[one-shot HSE06 on r²SCAN+rVV10 orbitals and geometries] Pbcn HfO2 (100) slab in vacuum (6 cation layers), Miller indices referred to a 4.9 × 5.7 × 5.2 Å cell, 2 H2O adsorbed per 30 Å² surface cell on each side (remark: not checked against measurements; sensitive to the arrangement of H): ionization energy shift with respect to the bare film (referenced to the bulk band edge, average of both faces) = -0.57 eV
[one-shot HSE06 on r²SCAN+rVV10 orbitals and geometries] isolated slab with 8 metal-atom layers built from bulk ferroelectric Pca21 ZrO2 in the (101) orientation, P ∥ c, 5 H2O(ads) per face, 37 Å² cell (remark: not checked against measurements; it may have no barrier to the lower form; some molecules are loosely bound and turn easily; sensitive to the arrangement of H; only metastable): ionization energy shift with respect to the bare film (referenced to the bulk band edge, average of both faces) = -0.39 eV